Calculated properties

With Stillinger-Weber (force field), we obtain for ordered Cd0.5Zn0.5S0.5Se0.5 (P3m1) (pressurized to 6 GPa) (remark: without LO-TO splitting) a highest-frequency Γ mode without LO–TO splitting of 458 cm-1.

Calculations on Na2CuMnF7 (Imma) with PBE+U yield a volume of 13.3 Å^3/atom.